Computed values

Q: What does binary-encounter-Bethe (BEB) theory on Hartree-Fock orbitals with an ωB97M-V threshold give for gaseous SnMeCl (name: chloro(methyl)tin) (remark: not checked against measurements)?
A: The total electron-impact ionization cross section at 10 eV is 0.299 Å², the total electron-impact ionization cross section at 12 eV is 0.819 Å², the total electron-impact ionization cross section at 15 eV is 2.32 Å², the total electron-impact ionization cross section at 20 eV is 5.00 Å², the total electron-impact ionization cross section at 30 eV is 8.23 Å² and the total electron-impact ionization cross section at 50 eV is 10.4 Å².

Q: What does transition-state theory on rev-vdW-DF2//r2SCAN+rVV10 give for the reaction [C5HF6O2]* + MoCl5 → Cl* + [C5HF6O2]MoCl4 at a full inhibitor layer of hexafluoroacetylacetone (enol) (bound by Hhfac + NH2* → C5HO2F6* + NH3; 1.7 per nm²), less one molecule per cell, on amorphous Si3N4 with 4.3 NH2 and 4.3 NH per nm² (1.16 nm² cell, gas at 10 Pa) (remark: not checked against measurements; a higher saddle may lie on the way; its edge-sharing tetrahedra may be unusually reactive; one patch of a glass that a learned potential made; other bonds change too; the slab has a lower form; with estimated vibrations)?
A: The common logarithm of the forward reaction rate coefficient (per second, from the adsorbed state) at 400 °C is -2.1.

Task: estimate the r2SCAN+rVV10 result for a freestanding (0001)-oriented film of wurtzite GaN (P63mc, 6 cation layers thick) (2×2 cell (35 Å²), adsorbed ion pairs at 3 per cell, Cl⁻ on the positive face, H⁺ on the negative face) (remark: not checked against measurements).
Answer: mean bond length of Cl bound to 1 cation (at the polarization's positive face) 2.20 Å, mean Bader charge of Cl bound to 1 cation (at the polarization's positive face) -0.60 e, ⟨M–Cl⟩ bond length of 2-coordinated Cl at the positive polar (P⁺) termination 2.41 Å, mean Bader partial charge on chlorine atoms bridging 2 cations at the face toward which the polarization points -0.56 e, ⟨M–N⟩ bond length of 4-coordinated N at the positive polar (P⁺) termination 1.96 Å and mean Bader partial charge on nitrogen atoms bridging 4 cations at the face toward which the polarization points -1.59 e

Q: What does r2SCAN meta-GGA give for a Zn atom (bonded to 5 O; 2.83 Å from the defect) at an O vacancy (charge +2; the missing O was bonded to 1 In, 1 Ga and 1 Zn; nearest metals Zn at 2.3 Å, Zn at 2.8 Å, Ga at 3.0 Å, Ga at 3.0 Å and In at 3.2 Å) in melt-quenched amorphous InGaZnO₄ (quench rate 3 K/ps) (remark: such values missed their lab check; a learned potential made the glass)?
A: The nuclear quadrupole coupling constant C_Q of ⁶⁷Zn is 11.8 MHz and the asymmetry ηQ of the quadrupole coupling tensor is 0.84.

Task: estimate the DFT (PBEsol) result for interstitial H in zinc-blende AlP in F-43m (charge +1) (remark: rough, as it relaxed to another structure than r2SCAN's; that move may be an artifact of one k-point).
Answer: nearest-neighbor H–P distance 1.45 Å, nearest-neighbor H–Al distance 1.88 Å, distance between H and its 2nd closest neighboring P atom 2.85 Å and d(H–Al) for the 2nd–3rd nearest Al atoms 2.91 Å

Task: estimate the HSE06-D3(BJ)//r2SCAN+rVV10 result for the reaction H* + H* → H2(g) (recombinative desorption) at neighbouring atoms of two dimers in one row (Ge-H and Ge-H) on otherwise clean Ge(001)-2×1, strained by +1.5% in its plane (2.64 nm² cell) (remark: not checked against measurements).
Answer: reaction energy to the separated products 0.98 eV, energy change of reaction up to the adsorbed products 0.89 eV and desorption energy of the gaseous product 0.09 eV

Q: What does r2SCAN on r2SCAN+rVV10 geometries give for a C atom (bonded to 3 C and Sr; one of 10 alike) of gaseous bis(pentamethylcyclopentadienyl)strontium (Sr(C5Me5)2) (molecule in vacuo)?
A: The Bader effective charge of carbon in the ground state is -0.12 e, the net Bader charge of the core-ionized carbon atom, core-hole charge included is -1.26 e and the spread of the C 1s initial-state shifts across like atoms (highest minus lowest) is 0.05 eV.

Q: What does r2SCAN meta-GGA give for Zn_Si in cobalt disilicide (CoSi₂) in Fm3̄m?
A: The relaxation volume in a 192-site supercell is 3.4 Å3, the nearest defect atom–Co distance is 2.37 Å and the net atomic charge of the Zn defect atom from Bader analysis is 0.36 e.

Q: What does r2SCAN meta-GGA give for interstitial H in amorphous In-Zn oxide (In:Zn = 2:1) (charge -1, with H bonded to Zn at 1.61 Å, Zn at 1.74 Å, and 2.57 Å from the nearest O) (remark: a learned potential made the glass; this method's wavenumbers just missed their lab check)?
A: The maximum harmonic vibrational wavenumber of H is 1590 1/cm and the net charge on H by Bader partitioning is -0.41 e.

Q: What does ωB97M-V without VV10//ωB97X-D3(BJ) give for gaseous RuH2F (name: fluorodihydridoruthenium) (remark: not checked against measurements; a species has a lower, rearranged form)?
A: The electronic contribution to the mean static polarizability is 5.75 Å3.

Task: estimate the r2SCAN+rVV10 result for monoclinic P21/c Hf₀.₅Zr₀.₅O₂ with 12.5% cation-site Nd doping and 3.12% of O sites vacant for charge compensation (fully relaxed Hf₁₄Zr₁₄Nd₄O₆₂ supercell, one special quasi-random structure).
Answer: average QTAIM atomic charge of Nd 2.20 e, average QTAIM atomic charge of Hf 2.71 e, average QTAIM atomic charge of Zr 2.67 e and average QTAIM atomic charge of O -1.36 e

Q: What does B3LYP-D4/C-PCM give for the second transition state in the aqueous cleavage of the Si-O bond of Si(CH3)3-OSiH3 (a cluster model of a low-k organosilicate) by water (helped by ethylenediamine) (3 further explicit waters, etchant at 1 mol/L, associative path; at this point: Si-O breaks)?
A: The length of the Si–O bond to the leaving group is 2.224 Å and the imaginary frequency (absolute value) is 94 1/cm.

Task: estimate the HSE06 hybrid DFT result for a Si dangling bond (backed by three C) with added NH2 near the interface of SiO2 on the polar faces of 4H-SiC (in the 4H-SiC, 0.8 Å away from interface 1 with SiO₂, Si face (0001)) (remark: one site in one model; the site was built around H, so may be tight; a lower structure may be missing; the passivant also bonds to other atoms; not checked against measurements).
Answer: binding energy of NH₂ at the defect relative to a free NH₂ radical (positive if bound), same charge 0 before and after 3.42 eV, binding energy (positive if bound) relative to a free NH2 radical (Fermi level at the VBM of 4H-SiC) 1.70 eV, binding energy (positive if bound) relative to a free NH2 radical (Fermi level at mid-gap of 4H-SiC) 3.27 eV and binding energy (positive if bound) relative to a free NH2 radical (Fermi level at the CBM of 4H-SiC) 3.34 eV

Q: What does r2SCAN+rVV10 give for SiMe4 adsorbed on fluorinated β-Ga2O3(010), with 2.9 terminal F and 8.7 bridging F per nm² (non-dissociative adsorption, θ = 0.73 nm⁻²) (remark: not checked against measurements; the surface is metastable, as it has a lower form; a bond of the surface opens)?
A: The adsorption energy, defined as E(adsorbate/surface) − E(surface) − E(free adsorbate) is -0.84 eV.

Q: What does transition-state theory on r2SCAN+rVV10 give for WF6 adsorbed on a full inhibitor layer of aniline (bound by aniline → C6H6N* + ½ H2; 4.5 per nm²), less one molecule per cell, on clean TiN(100) (1.78 nm² supercell) (remark: not checked against measurements; it binds more strongly between the inhibitors; the adsorbed precursor is ionized, so this holds only at about one per cell; with estimated vibrations)?
A: The kB T² d ln k_des/dT for molecular desorption at 400 °C is 0.59 eV, the lg(A/s⁻¹) for desorption of the undissociated molecule, T = 400 °C is 15.5, the base-10 logarithm of the rate constant for desorption of the intact molecule in s⁻¹ at 250 °C is 9.7, the base-10 logarithm of the rate constant for desorption of the intact molecule in s⁻¹ at 400 °C is 11.1 and the base-10 logarithm of the rate constant for desorption of the intact molecule in s⁻¹ at 550 °C is 11.8.

Task: estimate the r2SCAN+rVV10//rev-vdW-DF2 result for solid Al(hfac)3 (molecular crystal, space group P21/c, Z = 4 in the primitive cell, hypothetical structure based on the Cr analogue) (remark: the same calculation in rev-vdW-DF2 missed its lab check on differences between like compounds).
Answer: energy of sublimation in the static-lattice approximation 154.0 kJ mol⁻¹ and subl. enthalpy (298 K) 148.2 kJ mol⁻¹

Q: What does HSE06 hybrid DFT give for an O atom (bonded to 2 Al at 1.79 to 1.89 Å and 1 Zn at 1.90 Å; 2.9 Å from the defect's centre; 0.1 Å into the amorphous InGaZn4O7 from the interface) at C on O's site with added H (charge +3; 1.8 Å into the amorphous InGaZn4O7 from the interface) in a stack of amorphous InGaZn₄O₇ capped with amorphous Al₂O₃ (remark: one small model of the interface; includes a wider rearrangement of the stack; a lower structure may be missing)?
A: The IAO partial charge on O in the ground state is -1.01 e.

Q: What does RPBE//rev-vdW-DF2 give for the reaction Al(CH3CH(CH2)CH3)3I* → Al(CH3CH(CH2)CH3)2I* + CH3CH(CH2)CH3* on Al/Sc-terminated Al3Sc(111) (remark: an adsorbate has partly split)?
A: The transition-state energy relative to the adsorbed reactant is 0.67 eV.

Task: estimate the HSE06-D3(BJ)//r2SCAN+rVV10 result for the reaction OH* + BuPO3H2 → O2P(OH)Bu* + H2O (BuPO3H2 = butylphosphonic acid) on amorphous Al₂O₃ with 7.2 OH per 100 Å² of surface (1.11 nm² supercell) (remark: not checked against measurements; one patch of a glass that a learned potential made; other bonds change too; the path is probably at a poor site; the slab has a lower form).
Answer: adsorbed-product state energy with respect to the isolated reactants -1.68 eV, ΔEr for non-interacting reactants going to non-interacting products -0.65 eV and desorption energy of the gaseous by-product 1.03 eV

Q: What does ωB97M-V//PBE0-D3(BJ) give for the gas-phase reaction SiHMe(OEt)2 + HF → SiHF(OEt)2 + CH4?
A: The ΔrH(298 K) is -152.6 kJ mol⁻¹, the ΔrG (298 K, 1 bar) is -153 kJ mol⁻¹, the ΔrG (500 K, 1 bar) is -152 kJ mol⁻¹ and the ΔrG (700 K, 1 bar) is -149 kJ mol⁻¹.

Task: estimate the RPBE//rev-vdW-DF2 result for CH₂C(O)CHC(CH₂)O* dissociation to CH₂C(O)CHC(CH)O* + H* on O/Ru(0001) with 3.9 O atoms/nm² (surface cell area 1.02 nm²) (remark: the layer rearranges into a higher form than its reference, and a lower one may exist).
Answer: transition-state energy relative to the adsorbed reactant 1.42 eV, reverse Ea relative to isolated adsorbed products 0.27 eV and ΔΔE_TS (covered − clean, each vs. gas phase) 0.87 eV

Q: What does rev-vdW-DF2 give for an ordered monolayer of the sulfonic acid C6H6O3S (R-SO3H → RSO3* + H*, R = phenyl, H* on a surface anion) on clean Cu₂O(111) surface (coverage 3.23 molecules nm⁻², 1 per surface cell) (remark: this kind of calculation missed its lab check; a non-stoichiometric surface may be more stable; includes a rearrangement of the surface)?
A: The film thickness from the topmost atom of the uncoated substrate to the topmost atom of the monolayer, ignoring hydrogen is 5.9 Å.

Task: estimate the harmonic transition-state theory on RPBE//rev-vdW-DF2 result for Nb(N(CH₃)₂)4* → Nb(N(CH₃)₂)3* + N(CH₃)₂* on the Si-terminated NbSi₂(101̄2) surface.
Answer: log10 kf(200 °C) in s⁻¹ 8.4, log10 kf(300 °C) in s⁻¹ 9.2, log10 kf(400 °C) in s⁻¹ 9.7 and base-10 logarithm of the per-site reverse rate constant in s⁻¹ at 300 °C and unit coverages -10.1

Task: estimate the ωB97X-D3(BJ) result for an intermediate formed when NiCl₂ undergoes gas-phase ligand exchange with BH₃ to yield NiHCl and BH₂Cl (triplet PES, product bonds already made and reactant bonds still in place).
Answer: entropy difference ΔS vs. free reactants (298 K, 1 bar) -130.1 J/(mol K), length of the additional Ni-B bond between the two reactants 2.00 Å, Ni-B MBO (additional reactant–reactant bond) 0.46, length of the additional Ni-H bond between the two reactants 1.78 Å, Ni-H MBO (additional reactant–reactant bond) 0.31 and Hirshfeld charge of the first reactant fragment 0.07 e